Computed values

We ran mBEEF on Sb substituting for Se (next to 3 Cd and 1 Mg) in MgCd6ZnSe8 (space group I-4m2) (1 in 16) and found that its calculated E_LUMO − E_HOMO is 0.000 eV.
When a 2D form of NiCuC4N4 is calculated with N12-SX, the calculated E_LUMO − E_HOMO is 4.459 eV and the maximum atom-resolved spin moment is 0.726 Bohr magnetons.
When a chlorine substitutional on tellurium (next to 4 Hg) in HgZnTe2 (space group P3m1, trigonal) (1-in-16 replacement) is calculated with vdW-DF2, the calculated E_LUMO − E_HOMO is 0.000 eV.
When Si substituting for P (site 1 of 2) in Ga5P2AsSb2 (space group C2) (1 in 6) is calculated with PBEsol+D3(BJ), the calculated E_LUMO − E_HOMO is 0.000 eV.
We ran r2SCAN on a tungsten substitutional on vanadium in HfV6Ge6 (space group P6/mmm, hexagonal) (1-in-18 replacement) and found that its calculated E_LUMO − E_HOMO is 0.000 eV.
When a neutral oxygen interstitial in In4NP2As (space group Amm2, orthorhombic) (cell size N_atoms = 32) is calculated with HSE06, the calculated E_LUMO − E_HOMO is 0.182 eV.
When Hg substituting for Ga (site 2 of 2) in Ga6N3P2As (space group C222) (16.7% Hg) is calculated with HSE06, the calculated E_LUMO − E_HOMO is 0.000 eV.
When a neutral vacancy on the bromine sublattice in Cs2NaFeBr6 (space group I4/mmm, tetragonal) (cell size N_atoms = 30) is calculated with DD-RSH-CAM (remark: not the ground state), the calculated E_LUMO − E_HOMO is 3.132 eV, the total spin magnetic moment of the cell is 14 Bohr magnetons and the maximum atom-resolved spin moment is 4.395 Bohr magnetons.
We ran SCAN+rVV10 on Re substituting for Ga in hexagonal YGaO3 (space group P63cm) (1 in 6) and found that its calculated E_LUMO − E_HOMO is 0.838 eV.
When a phosphorus substitutional on tellurium in Mg2Cd2S3Te (space group P3m1, trigonal) (1-in-4 replacement) is calculated with HSE06, the calculated E_LUMO − E_HOMO is 0.000 eV.
We ran HSE06 on a magnesium substitutional on indium (site 5 of 7) in In7P6Sb (space group Cm, monoclinic) (1-in-21 replacement) and found that its calculated E_LUMO − E_HOMO is 0.000 eV.
When the neutral chlorine self-interstitial in Fr2AgSbCl6 (space group Fm-3m, cubic) (cell size N_atoms = 30) is calculated with DD-RSH-CAM, the calculated E_LUMO − E_HOMO is 2.219 eV, the total spin magnetic moment of the cell is 1 Bohr magnetons and the maximum atom-resolved spin moment is 0.618 Bohr magnetons.
We ran PBEsol on a neutral Zr-on-Sn antisite in HfZrSn2S8 (space group C2/m) (24-atom cell) and found that its calculated E_LUMO − E_HOMO is 0.019 eV.
We ran rMS-RPBEl on a nickel substitutional on niobium (3-fold site) in hexagonal perovskite Ba5Nb4O15 (1-in-4 replacement) and found that its calculated E_LUMO − E_HOMO is 0.176 eV.
We ran SCAN on a manganese substitutional on silicon in Si2CN4 (space group Aea2, orthorhombic) (doped with 12.5% manganese) and found that its calculated E_LUMO − E_HOMO is 1.163 eV.
We ran r2SCAN on a neutral vacancy on the silicon sublattice (site 1 of 12) in SnSi6 (space group Cm, monoclinic) (cell size N_atoms = 42) and found that its calculated E_LUMO − E_HOMO is 0.000 eV.
We ran r2SCAN0 on a rhodium substitutional on silicon in MgCu2SiSe4 (space group Pmn21, orthorhombic) (1-in-4 replacement) and found that its calculated E_LUMO − E_HOMO is 1.466 eV, its total spin magnetic moment of the cell is 1 Bohr magnetons and its maximum atom-resolved spin moment is 0.533 Bohr magnetons.
We ran HSE06 on Fe substituting for In in delafossite AgInO2 (space group R-3m) (14.3% Fe) and found that its calculated E_LUMO − E_HOMO is 1.707 eV, its total spin magnetic moment of the cell is 1.001 Bohr magnetons and its maximum atom-resolved spin moment is 1.027 Bohr magnetons.
We ran PBEsol+D3 on a silicon substitutional on nitrogen in P4N3Cl11 (space group R3, rhombohedral) (1-in-6 replacement) and found that its calculated E_LUMO − E_HOMO is 0.895 eV.
When Ru substituting for Ti in perovskite YTiO3 (space group Pnma) (1 in 8) is calculated with HSE12s, the calculated E_LUMO − E_HOMO is 1.383 eV, the total spin magnetic moment of the cell is 6 Bohr magnetons and the maximum atom-resolved spin moment is 0.754 Bohr magnetons.
We ran GW (G0W0 from r2SCAN) on a tellurium substitutional on bromine in YClBr2 (space group C2/m, monoclinic) (1-in-16 replacement) and found that its calculated E_LUMO − E_HOMO is 2.966 eV.
When As substituting for Te in CdHg3Se3Te (space group R3m) (1 in 4) is calculated with HSE06, the calculated E_LUMO − E_HOMO is 0.000 eV.
When a neutral vacancy on the indium sublattice (site 3 of 3) in In5GaP4Sb2 (space group C222, orthorhombic) (cell size N_atoms = 24) is calculated with PBEsol (remark: doubtful: it relaxed to a cell whose proportions differ from the given one's by over 8%), the calculated E_LUMO − E_HOMO is 0.000 eV.
When a silicon substitutional on nitrogen (site 1 of 3) in Ba5CrN5 (space group C2/m, monoclinic) (1-in-20 replacement) is calculated with HSE06, the calculated E_LUMO − E_HOMO is 0.000 eV.